DFT results

Formula	Theory	Remark	Result
glassy (HfO2)0.549(TiO2)0.352(La2O3)0.099	r²SCAN with HSE06's shift	a learned potential made the glass	calculated Tauc-plot optical bandgap 4.405 eV; refractive index (633 nm) 2.164
glassy Ge40As25S35 (at.%)	r²SCAN with HSE06's shift	a learned potential made the glass; this method failed a lab check: Tauc gap, between like materials	calculated Tauc-plot optical bandgap 0.799 eV
amorphous Al49Si38B13 oxide	r²SCAN with HSE06's shift	a learned potential made the glass	calculated Tauc-plot optical bandgap 6.433 eV; refractive index (633 nm) 1.568
glassy (SiO2)0.817(Y2O3)0.136(B2O3)0.047	r²SCAN with HSE06's shift	a learned potential made the glass	calculated Tauc-plot optical bandgap 6.736 eV; refractive index (633 nm) 1.603
glassy Si0.46Al0.35Ca0.19O0.96N0.45	r²SCAN with HSE06's shift	a learned potential made the glass	calculated Tauc-plot optical bandgap 5.152 eV; refractive index (633 nm) 1.760
glassy Al0.77Si0.12B0.11O0.9N0.44	r²SCAN with HSE06's shift	a learned potential made the glass	calculated Tauc-plot optical bandgap 4.724 eV; refractive index (633 nm) 1.794
glassy (Nb2O5)0.342(ZnO)0.349(TiO2)0.309	r²SCAN with HSE06's shift	a learned potential made the glass	calculated Tauc-plot optical bandgap 4.232 eV; refractive index (633 nm) 2.196
amorphous Si40B36Ba24 oxide	r²SCAN with HSE06's shift	a learned potential made the glass	calculated Tauc-plot optical bandgap 6.414 eV; refractive index (633 nm) 1.581
glassy As23Te68S9 (at.%)	r²SCAN with HSE06's shift	a learned potential made the glass; this method failed a lab check: Tauc gap, between like materials	calculated Tauc-plot optical bandgap 0.576 eV
glassy HfO2–BaO (90 mol% HfO2, 10 mol% BaO)	r²SCAN with HSE06's shift	a learned potential made the glass	calculated Tauc-plot optical bandgap 5.522 eV; refractive index (633 nm) 2.027
glassy Ge24Te36Se40 (at.%)	r²SCAN with HSE06's shift	a learned potential made the glass; this method failed a lab check: Tauc gap, between like materials	calculated Tauc-plot optical bandgap 1.039 eV
amorphous Si71Ca29 oxynitride with 44% N	r²SCAN with HSE06's shift	a learned potential made the glass	calculated Tauc-plot optical bandgap 4.988 eV; refractive index (633 nm) 1.779